First-principles data

DFT-r2SCAN gives the Pt-Zn compound PtZn2 [Pnma] a ħω_p (intraband, unscreened) of 6.15 eV, a smallest principal Drude plasma energy ħω_p of 4.44 eV, a lowest bulk plasmon energy of 14.90 eV, a −ε′/ε″ (633 nm) of 0.94, a solar-weighted absorptance of an optically thick sample of 31 % and a T_lum (film thickness 10 nm) of 31 %. r²SCAN+rVV10 predicts that C8H4CuN4NiS4 [P42/mmc] has a ħω_p (intraband, unscreened) of 0.33 eV, a lowest bulk plasmon energy of 4.13 eV, an interband absorption onset energy of 1.09 eV, a width of the transparent region above the plasmon frequency of 0.17 eV, a solar-weighted absorptance of an optically thick sample of 83 % and a T_lum (film thickness 10 nm) of 93 %. DFT-r2SCAN predicts that the Sc-Mg-Ni compound Sc2Mg2Ni3 [R-3m] has a ħω_p (intraband, unscreened) of 4.15 eV, a smallest principal Drude plasma energy ħω_p of 3.62 eV, a lowest bulk plasmon energy of 13.12 eV, a −ε′/ε″ (633 nm) of 0.48, a solar-weighted absorptance of an optically thick sample of 40 % and a T_lum (film thickness 10 nm) of 35 %. DFT-r2SCAN gives the Hf-Pt-Cu-Al compound HfPtCuAl [F-43m] a ħω_p (intraband, unscreened) of 3.30 eV, a lowest bulk plasmon energy of 15.64 eV, an interband absorption onset energy of 0.81 eV, a −ε′/ε″ (633 nm) of 0.22, a solar-weighted absorptance of an optically thick sample of 49 % and a T_lum (film thickness 10 nm) of 34 %. DFT-r2SCAN predicts that antiperovskite Mn3CuN [Pm-3m] has a ħω_p (intraband, unscreened) of 3.21 eV, a lowest bulk plasmon energy of 13.39 eV, a solar-weighted absorptance of an optically thick sample of 54 %, a T_lum (film thickness 10 nm) of 27 % and an average interband ε₂ between 800 and 2500 nm of 17. DFT-r2SCAN gives the Hf-V-Ir compound Hf4VIr3 [I4/mmm] a ħω_p (intraband, unscreened) of 3.82 eV, a smallest principal Drude plasma energy ħω_p of 2.72 eV, a lowest bulk plasmon energy of 15.87 eV, a solar-weighted absorptance of an optically thick sample of 41 %, a T_lum (film thickness 10 nm) of 19 % and a hyperbolic bandwidth of 0.00 eV. DFT-r2SCAN gives L12 TiPt3 a ħω_p (intraband, unscreened) of 2.60 eV, a lowest bulk plasmon energy of 21.89 eV, a solar-weighted absorptance of an optically thick sample of 40 %, a T_lum (film thickness 10 nm) of 9 % and an average interband ε₂ between 800 and 2500 nm of 31. DFT-r2SCAN predicts that the barium ruthenium gallium boride BaRu2Ga2B [P4/mmm] has a ħω_p (intraband, unscreened) of 3.71 eV, a smallest principal Drude plasma energy ħω_p of 3.64 eV, a lowest bulk plasmon energy of 12.88 eV, a solar-weighted absorptance of an optically thick sample of 56 %, a T_lum (film thickness 10 nm) of 36 % and a hyperbolic bandwidth of 0.00 eV. DFT-r2SCAN gives the Ca-Mg-Au-Al compound CaMgAuAl [Amm2] a ħω_p (intraband, unscreened) of 4.15 eV, a smallest principal Drude plasma energy ħω_p of 3.68 eV, a lowest bulk plasmon energy of 11.88 eV, a −ε′/ε″ (633 nm) of 0.07, a solar-weighted absorptance of an optically thick sample of 37 % and a T_lum (film thickness 10 nm) of 25 %. DFT-r2SCAN predicts that TbAu2Al2 [P4/nmm] has a ħω_p (intraband, unscreened) of 5.56 eV, a smallest principal Drude plasma energy ħω_p of 4.70 eV, a lowest bulk plasmon energy of 12.53 eV, a −ε′/ε″ (633 nm) of 0.52, a solar-weighted absorptance of an optically thick sample of 37 % and a T_lum (film thickness 10 nm) of 39 %. DFT-r2SCAN gives the Rh-Pt-Al compound RhPt6Al [P4/mmm] a ħω_p (intraband, unscreened) of 5.13 eV, a smallest principal Drude plasma energy ħω_p of 4.55 eV, a −ε′/ε″ (633 nm) of 0.40, a solar-weighted absorptance of an optically thick sample of 29 %, a T_lum (film thickness 10 nm) of 16 % and a hyperbolic bandwidth of 0.00 eV. DFT-r2SCAN gives the Ti-Mo-Ru compound Ti6MoRu5 [Immm] a ħω_p (intraband, unscreened) of 5.12 eV, a smallest principal Drude plasma energy ħω_p of 4.98 eV, a lowest bulk plasmon energy of 10.93 eV, a solar-weighted absorptance of an optically thick sample of 41 %, a T_lum (film thickness 10 nm) of 9 % and a hyperbolic bandwidth of 0.00 eV. DFT-r2SCAN predicts that La4Rh3Au [Pmm2] has a ħω_p (intraband, unscreened) of 3.77 eV, a smallest principal Drude plasma energy ħω_p of 3.32 eV, a lowest bulk plasmon energy of 11.03 eV, a solar-weighted absorptance of an optically thick sample of 43 %, a T_lum (film thickness 10 nm) of 21 % and a hyperbolic bandwidth of 0.00 eV. DFT-r2SCAN predicts that the Li-Cd-Ga compound Li3CdGa [P21/m] has a ħω_p (intraband, unscreened) of 5.29 eV, a smallest principal Drude plasma energy ħω_p of 4.18 eV, a lowest bulk plasmon energy of 10.89 eV, a −ε′/ε″ (633 nm) of 0.25, a solar-weighted absorptance of an optically thick sample of 39 % and a T_lum (film thickness 10 nm) of 32 %. DFT-r2SCAN predicts that the titanium niobium nickel silicide TiNbNi2Si4 [P4mm] has a ħω_p (intraband, unscreened) of 2.90 eV, a smallest principal Drude plasma energy ħω_p of 2.41 eV, a lowest bulk plasmon energy of 19.39 eV, a solar-weighted absorptance of an optically thick sample of 47 %, a T_lum (film thickness 10 nm) of 20 % and a hyperbolic bandwidth of 0.00 eV. DFT-r2SCAN predicts that orthorhombic VIr has a ħω_p (intraband, unscreened) of 3.30 eV, a smallest principal Drude plasma energy ħω_p of 2.73 eV, a lowest bulk plasmon energy of 12.34 eV, a solar-weighted absorptance of an optically thick sample of 40 %, a T_lum (film thickness 10 nm) of 9 % and a hyperbolic bandwidth of 0.00 eV. DFT-r2SCAN gives Mg5PdAg6 [Immm] a ħω_p (intraband, unscreened) of 6.84 eV, a smallest principal Drude plasma energy ħω_p of 6.38 eV, a lowest bulk plasmon energy of 8.43 eV, a −ε′/ε″ (633 nm) of 1.9, a solar-weighted absorptance of an optically thick sample of 18 % and a T_lum (film thickness 10 nm) of 37 %. DFT-r2SCAN predicts that the Mn-Fe-Ni compound MnFe2Ni [I4/mmm] has a ħω_p (intraband, unscreened) of 4.42 eV, a smallest principal Drude plasma energy ħω_p of 4.09 eV, a lowest bulk plasmon energy of 12.30 eV, a solar-weighted absorptance of an optically thick sample of 41 %, a T_lum (film thickness 10 nm) of 15 % and a hyperbolic bandwidth of 0.00 eV. DFT-r2SCAN gives the palladium gold arsenide Pd7AuAs2 [I4/mmm] a ħω_p (intraband, unscreened) of 4.61 eV, a smallest principal Drude plasma energy ħω_p of 4.40 eV, a −ε′/ε″ (633 nm) of 0.29, a solar-weighted absorptance of an optically thick sample of 37 %, a T_lum (film thickness 10 nm) of 30 % and a hyperbolic bandwidth of 0.00 eV. DFT-r2SCAN predicts that Ga3Sn [Fm-3m] has a ħω_p (intraband, unscreened) of 11.34 eV, a lowest bulk plasmon energy of 13.48 eV, a −ε′/ε″ (633 nm) of 2.8, a solar-weighted absorptance of an optically thick sample of 8 %, a T_lum (film thickness 10 nm) of 9 % and an average interband ε₂ between 800 and 2500 nm of 51. r²SCAN+rVV10 gives the barium calcium gold telluride BaCaAuTe3 [Cmcm] a ħω_p (intraband, unscreened) of 2.05 eV, a smallest principal Drude plasma energy ħω_p of 1.59 eV, a lowest bulk plasmon energy of 12.91 eV, a solar-weighted absorptance of an optically thick sample of 73 %, a T_lum (film thickness 10 nm) of 85 % and a hyperbolic bandwidth of 0.00 eV. DFT-r2SCAN gives CaCoSi2 [P21/m] a ħω_p (intraband, unscreened) of 3.15 eV, a smallest principal Drude plasma energy ħω_p of 2.29 eV, a lowest bulk plasmon energy of 16.47 eV, a solar-weighted absorptance of an optically thick sample of 52 %, a T_lum (film thickness 10 nm) of 30 % and a hyperbolic bandwidth of 0.00 eV. r²SCAN+rVV10 gives the K-Ti-Bi compound KTi3Bi5 [P6/mmm] a ħω_p (intraband, unscreened) of 3.87 eV, a smallest principal Drude plasma energy ħω_p of 1.09 eV, a lowest bulk plasmon energy of 13.90 eV, a solar-weighted absorptance of an optically thick sample of 52 %, a T_lum (film thickness 10 nm) of 35 % and a hyperbolic bandwidth of 0.24 eV. DFT-r2SCAN predicts that the yttrium ruthenium silicide Y2Ru12Si7 [P-6] has a ħω_p (intraband, unscreened) of 2.01 eV, a smallest principal Drude plasma energy ħω_p of 1.25 eV, a lowest bulk plasmon energy of 20.74 eV, a solar-weighted absorptance of an optically thick sample of 40 %, a T_lum (film thickness 10 nm) of 20 % and a hyperbolic bandwidth of 0.00 eV. DFT-r2SCAN predicts that Ca3IrN3 [P63/m] has a ħω_p (intraband, unscreened) of 1.61 eV, a smallest principal Drude plasma energy ħω_p of 1.14 eV, a lowest bulk plasmon energy of 12.22 eV, a solar-weighted absorptance of an optically thick sample of 74 %, a T_lum (film thickness 10 nm) of 69 % and a hyperbolic bandwidth of 0.26 eV. DFT-r2SCAN gives the Sc-Rh-Pd-Ag compound Sc4RhPd2Ag [R-3m] a ħω_p (intraband, unscreened) of 5.15 eV, a smallest principal Drude plasma energy ħω_p of 5.06 eV, a lowest bulk plasmon energy of 11.31 eV, a −ε′/ε″ (633 nm) of 0.52, a solar-weighted absorptance of an optically thick sample of 38 % and a T_lum (film thickness 10 nm) of 49 %. DFT-r2SCAN predicts that the Y-Au-Ga-Al compound Y2Au4Ga3Al [P-4m2] has a ħω_p (intraband, unscreened) of 5.72 eV, a smallest principal Drude plasma energy ħω_p of 5.50 eV, a lowest bulk plasmon energy of 13.59 eV, a −ε′/ε″ (633 nm) of 0.41, a solar-weighted absorptance of an optically thick sample of 38 % and a T_lum (film thickness 10 nm) of 33 %. DFT-r2SCAN gives the lanthanum palladium germanide La4PdGe [Pmmn] a ħω_p (intraband, unscreened) of 2.71 eV, a smallest principal Drude plasma energy ħω_p of 2.31 eV, a lowest bulk plasmon energy of 11.05 eV, a −ε′/ε″ (633 nm) of 0.09, a solar-weighted absorptance of an optically thick sample of 39 % and a T_lum (film thickness 10 nm) of 23 %. DFT-r2SCAN predicts that the Ba-Pd-Ag compound Ba4Pd2Ag5 [P2/m] has a ħω_p (intraband, unscreened) of 3.16 eV, a smallest principal Drude plasma energy ħω_p of 2.68 eV, a lowest bulk plasmon energy of 7.23 eV, a −ε′/ε″ (633 nm) of 0.09, a solar-weighted absorptance of an optically thick sample of 50 % and a T_lum (film thickness 10 nm) of 42 %. DFT-r2SCAN predicts that the Sc-Cu-Zn-In compound ScCuZnIn [F-43m] has a ħω_p (intraband, unscreened) of 5.59 eV, a lowest bulk plasmon energy of 13.00 eV, a solar-weighted absorptance of an optically thick sample of 45 %, a T_lum (film thickness 10 nm) of 21 % and an average interband ε₂ between 800 and 2500 nm of 9.4. DFT-r2SCAN predicts that Mn3C [Cmcm] has a ħω_p (intraband, unscreened) of 2.93 eV, a smallest principal Drude plasma energy ħω_p of 2.37 eV, a lowest bulk plasmon energy of 13.23 eV, a solar-weighted absorptance of an optically thick sample of 47 %, a T_lum (film thickness 10 nm) of 20 % and a hyperbolic bandwidth of 0.00 eV. r²SCAN+rVV10 gives the platinum gallium selenide Pt2GaSe3 [P-3m1] a ħω_p (intraband, unscreened) of 2.49 eV, a smallest principal Drude plasma energy ħω_p of 2.33 eV, a lowest bulk plasmon energy of 20.66 eV, a solar-weighted absorptance of an optically thick sample of 46 %, a T_lum (film thickness 10 nm) of 22 % and a hyperbolic bandwidth of 0.00 eV.